Calculations on F_N near the SiO2/GaN polar-face interfaces (Ga-face GaN(0001)/SiO2, interface no. 1, 3.2 Å on the GaN side) with r²SCAN (remark: one site in one model; the same calculation in HSE06 missed its lab check) yield a thermodynamic charge-state transition energy (+2/0) from the valence band top of GaN of 1.94 eV.
Calculations on S on N's site with added H near the interface of Al2O3 on GaN(0001) (Ga-face GaN(0001)/Al2O3, interface no. 1, 4.1 Å on the GaN side) with HSE06 (remark: one site in one model; one charge is only metastable; its depth differs with its charge; this method missed its lab check) yield a thermodynamic charge-state transition energy (+2/+1) from the valence band top of GaN of 4.06 eV.
Calculations on interstitial hydrogen close to the interface between Al2SiO5 and GaN(0001) (z = 3.3 Å into the a-Al2SiO5 from interface 2, GaN N face (000-1) against amorphous Al2SiO5, coordination 1 O (q = +1) and 2 Al (q = -1)) with HISS (remark: one site in one model; includes a wider rearrangement of the stack; not converged with the cell's size; the same calculation in HSE06 missed its lab check) yield a thermodynamic charge-state transition energy (+1/-1) from the valence band top of GaN of 3.36 eV.
Calculations on a Ga DB (N_3 back-bonds) with added O, Si3N4 on polar GaN, near-interface (Ga-face GaN(0001)/Si3N4, interface no. 1, 0.6 Å on the GaN side) with HISS (remark: one site in one model; a lower structure may be missing; the passivant also bonds to other atoms; the defect moves or rebonds away from this site; the same calculation in HSE06 missed its lab check) yield a thermodynamic charge-state transition energy (+1/-1) from the valence band top of GaN of 1.34 eV.
With HSE06, we obtain for interstitial H near the interface of HfO2 on GaN(0001) (5.1 Å into the GaN from interface 2, the N face, (000-1), of GaN against HfO2, bonded to 1 N at charge +1, bonded to 3 Ga at charge -1) (remark: one site in one model; one charge is only metastable; this method missed its lab check) a thermodynamic charge-state transition energy (+1/0) from the valence band top of GaN of 4.26 eV, a trap level (+1/0) below E_C of GaN of -1.05 eV, an E(+1/0) − E_V, with E_V of amorphous HfO2 of 4.89 eV and a (+1/0) charge transition level below the CBM of amorphous HfO2 of 0.66 eV.
With TASK, we obtain for an Al vacancy near the interface of pseudomorphic Al0.25Ga0.75N on GaN(0001) (1.6 Å into the Al0.25Ga0.75N from interface 1, the Ga face, (0001), of GaN against Al0.25Ga0.75N, at a site bonded to 4 N) (remark: one site in one model; the same calculation in HSE06 missed its lab check) a thermodynamic charge-state transition energy (0/-1) from the valence band top of GaN of 0.94 eV, a thermodynamic charge-state transition energy (-1/-2) from the valence band top of GaN of 1.31 eV and a thermodynamic charge-state transition energy (-2/-3) from the valence band top of GaN of 1.67 eV.